DFT results

Crystal  Space group  System  Theory  Remark  Result
B1 PbSe  -  Se-site Cl (ClSe)  HSE06 + a hydrogenic model with r²SCAN's band mass  spin-orbit coupling matters here, and is left out; this method missed its lab check  transition level ε(+1/0) measured from the VBM 0.72 eV; transition level ε(+1/0) measured down from the CBM 0.00 eV
Si0.5Ge0.5(100)-(2×1), with one Cl on each dimer atom  -  etch step Cl2(g) → Cl (held as an anion, near the surface but with no covalent bond to it) + Cl (on the site's neighbour Ge and the site's own Si), with the surface's Ge-Si (the named bond) parted (the first reaction of Cl2 near the Si-Ge dimer bond of (*Ge)2(*GeCl)SiCl), near the site: one Ge that starts bonded to Cl at 2.16, Si at 2.40, Si at 2.41 and Si at 2.46 Å, 1.22 nm² cell  RPBE//r²SCAN+rVV10  r2SCAN+rVV10 missed its lab check on barriers; another bond may react more easily; one random arrangement of the alloy  E_act (adsorbed reactants → TS) 1.05 eV; transition-state energy minus the sum of the isolated reactant energies 1.15 eV; reverse activation energy 0.40 eV; overall barrier height (largest energy of any state relative to any preceding state) 1.15 eV
OH-terminated α-Al2O3(0001) with 15.3 bridging OH nm⁻²  -  band of the antisymmetric deformation of CH3 bonded to C (2 modes per cell) at the reacting site after the step O-H* + Ru(EtCp)2 → O-Ru(EtCp)* + EtCpH, A_cell = 1.4 nm²  GGA-PBEsol  not checked against measurements; the product may have lower forms  infrared intensity per cell for polarization perpendicular to the surface 9.4 km/mol
wurtzite GaN  #186  pair made of Ga-site B and Ga-site Mn (BGa–MnGa), charge 0, spin 2, about C1 symmetry, nucleus: Ga with 4 N at 1.95 to 1.96 Å, 3.18 Å from the atom with the most spin  r²SCAN on HSE06 geometries  the sign means little, as η is near 1  C_Q(⁶⁹Ga) 1.63 MHz
α-cristobalite SiO2(101) with 4.9 single silanols per nm²  -  band of the Mo-C stretch of C bonded to Mo and O (one mode per cell) at the reacting site after the step Mo(CO)6 → Mo(CO)5* + CO, 1.6 nm² cell  GGA-PBEsol  the product may have lower forms  mean bond length ⟨r⟩ of the stretching bonds 1.955 Å
aminated m-HfO2(001) with 3.8 bridging NH2/nm² and 3.8 bridging OH/nm²  -  Sn atom (in C8H25N4Sn; bonded to 4 N, and to N of the surface) of reacted Sn(NMe2)4 (turned into C8H25N4Sn (with H from the slab, on Hf and N)), surface concentration Γ = 0.95 nm⁻²  PBEsol ΔSCF on r²SCAN+rVV10 geometries  its lab check passed, but had no case like this; the surface is metastable, as it has a lower form; its calibration, in a metal, may not carry over; other products may be lower  E_B(Sn 3d5/2) (adsorbate-free surface E_vac = 0, calibrated to one experimental line) 490.40 eV
the reaction cyclo[C(CH2CH3)(SiI)CHCHCHCH]* → cyclo[C(CH2CH3)(Si)CHCHCHCH]* + I* on Ni/Si-terminated NiSi(010) (axes b < a < c)  -  -  harmonic transition-state theory on optB88-vdW//rev-vdW-DF2  the same calculation in rev-vdW-DF2 missed its lab check on barriers; the saddle has no imaginary mode on a rigid slab  log10 of the forward rate constant in s⁻¹ at 200 °C 12.1; log10 of the forward rate constant in s⁻¹ at 300 °C 12.1; log10 of the forward rate constant in s⁻¹ at 400 °C 12.1; lg(k_rev/s⁻¹) at 300 °C, site-normalised, unit coverages 11.6
11.8 F per nm² adsorbed on Ir(111) bearing a (2×2) quarter-monolayer of O in fcc hollows  -  reaction 1/2 F2(g) → F(surface), A = 1.02 nm² per surface cell  r²SCAN+rVV10  this method missed its lab check; a rebuilt layer, which a real surface needn't reach; r2SCAN+rVV10's magnetism here may be an artefact  average ΔE of reaction over the coverage range from zero to the present coverage -2.31 eV; average reaction energy from 7.9 per nm² to this coverage -2.07 eV
substitutional H at a lattice site 2.2 Å below the stepped Rh(211) surface  -  H at the side of the vacancy, vacancy formation included  rev-vdW-DF2  -  z(H) − z(top atoms of clean surface) -0.28 Å; off-site relaxation distance of hydrogen 2.35 Å; minimum H–Rh interatomic distance 1.93 Å; q_Bader(H) -0.12 e; maximal displacement magnitude among host atoms 0.12 Å
Si(110) surface with each topmost Si atom bonded to one F atom  -  etch step F2(g) → F (on the site's neighbour Si) + F (on the site's own Si), with the surface's Si-Si parted (the first reaction of F2 near the Si-Si back bond of (*Si)(*SiF)2SiF), 1.25 nm² slab model  r²SCAN+rVV10  -  outward dipole moment of the cell at the TS relative to the unreacted surface -0.06 e Å; out-of-plane dipole change per cell with the reaction products still adsorbed (relative to the surface before reaction, positive outwards) -0.03 e Å
cubic ZnS  -  Zn-site vacancy (VZn), net magnetization 1 μB (q = +1), 0 μB (q = 0)  HSE06 hybrid DFT  such values missed their lab check  effective vibrational energy ħΩ of the charge +1 state along the +1/0 configuration coordinate 14 meV; Franck–Condon relaxation energy in charge state 0 after a vertical transition from charge state +1 0.46 eV; Huang–Rhys S of the final charge state 0 after a vertical transition at the geometry of charge state +1 24; effective vibrational energy ħΩ of the charge 0 state along the +1/0 configuration coordinate 17 meV; emission linewidth at 0 K for electron capture by the +1 charge state 0.25 eV
Co  P63/mmc  randomly placed interstitial B atoms, 6.2 per 100 lattice sites, begun with parallel moments, atoms at rest, averaged over directions, two spin channels in parallel  LDA + Kubo-Greenwood on PBEsol geometries  not checked against measurements; spin mixing could raise it; functionals differ widely on it; many defects may have changed form on relaxing; not fully relaxed  residual resistivity ρ_0 23.8 uOhm cm; ρ_res/c (c = defect concentration) 3.8 μΩ cm per % of sites
Si3N4(0001) (β phase, OH coverage: 6.0 nm⁻², NH coverage: 6.0 nm⁻²)  -  recoil ejection of H from the surface, 5.403 eV H recoil perpendicular to and away from the surface, site 0.69 Å below the outermost atom, 1 H–N surface bond, cell area 1.50 nm², 0 K, one run  r²SCAN molecular dynamics  -  site-projected magnetic moment of the H (atomic spheres) at 1.77 fs 0.00 μ_B; site-projected magnetic moment of the H (atomic spheres) at 4.14 fs 0.00 μ_B; site-projected magnetic moment of the H (atomic spheres) at 8.88 fs 0.32 μ_B; site-projected magnetic moment of the H (atomic spheres) at 15.84 fs 0.38 μ_B; site-projected magnetic moment of the H (atomic spheres) at 24.07 fs 0.38 μ_B; site-projected magnetic moment of the H (atomic spheres) at 31.26 fs 0.38 μ_B
initially bare amorphous InGaZnO4, after adsorbing 3.4 HF per nm²  -  removal of one surface atom as H2O(g), 1.16 nm² cell  RPBE//r²SCAN+rVV10  not checked against measurements; a rebuilt layer, which a real surface needn't reach; an upper bound; one patch of a glass that a learned potential made  minimum removal energy over the sites sampled, any ligands coming from the surface 1.56 eV
4H-SiC  P63mc  interstitial W, 4H polytype, charge +4  r2SCAN meta-GGA  -  net Bader charge of one carbon atom located 2.7 Å from the centre of the defect -2.64 e; net Bader charge of one silicon atom located 2.8 Å from the centre of the defect 2.74 e; net Bader charge of one carbon atom located 3.5 Å from the centre of the defect -2.72 e; net Bader charge of one silicon atom located 3.6 Å from the centre of the defect 2.73 e; net Bader charge of one carbon atom located 3.6 Å from the centre of the defect -2.72 e
C  Fd-3m  Ag on C's site, charge -1, spin 1, about C3v symmetry, nucleus: C with 4 C at 1.54 to 1.56 Å, 2.97 Å from the atom with the most spin, mean of 3 alike  HSE06 hybrid DFT  -  isotropic ¹³C hyperfine coupling constant 4.82 MHz; dipolar part of the ¹³C hyperfine interaction, (A∥ − A_iso)/2 -0.52 MHz; net spin within the atom's Voronoi cell 0.014 electrons; site-projected net spin of s character (PAW sphere) 0.002 electrons; l = 1 component of the spin population in the atom's PAW sphere 0.009 electrons
bare Al(111)  -  reaction TiCl4 → TiCl3* + Cl* (dissociative adsorption), 1.10 nm² cell  r²SCAN+rVV10  not checked against measurements; a structure isn't fully relaxed  adsorption energy prior to reaction, negative for binding -1.15 eV
isolated Mg adatom at a close-packed step edge of Ag(100)  -  -  r²SCAN+rVV10  -  E(step foot) − E(terrace) -0.363 eV
a-GaZnO (Ga:Zn = 5:1)  -  O atom (neighbours Ga at 1.84 Å (which has 4 O), Ga at 1.94 Å (3 O), Ga at 1.98 Å (3 O); 2.49 Å from the defect) at an O vacancy with one H 2.0 Å away (charge -1; as H on metal; the missing O was bonded to 3 Ga; the metals nearest to the vacant site are Ga at 1.2 Å, Ga at 1.5 Å, Ga at 2.9 Å, Ga at 3.3 Å and Ga at 3.5 Å)  HSE06 ΔSCF on r²SCAN geometries  not checked against measurements; a learned potential made the glass; metals trap two of the electrons; includes a lasting rearrangement of the glass; without the cell's charged background, about 0.2 eV higher per unit of positive charge  O 1s binding energy relative to the average for oxygen in the defect-free film 0.10 eV
amorphous In-Ga-Zn oxide (In:Ga:Zn = 3:1:2)  -  nearest metal to an H on metal at an O vacancy holding one H (charge +1)  HSE06 ΔSCF on r²SCAN geometries  not checked against measurements; a learned potential made the glass; without the cell's charged background, about 0.2 eV higher per unit of positive charge; some sites include a lasting rearrangement of the glass  Zn 2p BE shift vs. the defect-free film's Zn mean (average of 9 Zn sites) 0.30 eV; lower end of the range of Zn 2p binding-energy shifts ΔE_b at 9 Zn sites (zero at the Zn mean of the film without defects) -0.02 eV; shift in Zn 2p core-electron binding energy (ΔCEBE) from the Zn average of the film without defects, maximum of 9 zinc sites 0.54 eV
reaction Ru(PhEt)(chd)(g) + 28 H2O(g) → Ru(s) + 14 CO2(g) + 37 H2(g)  -  PhEt: ethylbenzene, chd: 1,3-cyclohexadiene  RPBE//rev-vdW-DF2  this method missed its lab check, putting depositions too far uphill  reaction energy (electronic) 11.40 eV; Gibbs reaction energy at 200 °C, all gases at 1 bar each -6.45 eV; Gibbs reaction energy at 300 °C, all gases at 1 bar each -8.80 eV; Gibbs reaction energy at 400 °C, all gases at 1 bar each -11.26 eV
ordered In0.25Al0.75As  #215  As-site Bi (BiAs), ordered alloy, under the most favorable growth conditions for the defect, Δμ_Bi = 0 eV and Δμ_As = -0.6 eV relative to the elemental phases  r²SCAN with HSE06 band edges  not checked against measurements  defect formation energy at the valence band maximum (q = 0) 0.89 eV; defect formation energy E^f for a mid-gap Fermi level 0.89 eV
rutile (TiO2)  -  Ti-site Re (ReTi)  r2SCAN meta-GGA  the spin is unsure  local magnetic moment on the Re atom in charge state +1, within its PAW sphere 1.52 μ_B; local magnetic moment on the Re atom in charge state 0, within its PAW sphere 2.23 μ_B; local magnetic moment on the Re atom in charge state -1, within its PAW sphere 1.59 μ_B
AbC CaB-stacked parallel bilayer of MgCl2 over HfS2  -  registry given bottom first, anions in caps, strained to a shared lattice constant a  HSE06-D3(BJ) on r²SCAN+rVV10 geometries  not checked against measurements; sensitive to the layer spacing, which this method didn't relax  total energy referenced to the AbC AbC stacking order 76.60 meV per unit cell